Simulation summary

Calculations on the reaction Si-H* + InEt3 → Si-InEt2* + C2H6 (ligand exchange on a hydrogen-ended surface) on dimerized silicon (100)-(2×1) with one Si–H bond per dimer atom (in-plane supercell area of 1.18 nm²) with r2SCAN+rVV10 yield a product bond length r(In–Si) for the newly formed bond of 2.60 Å.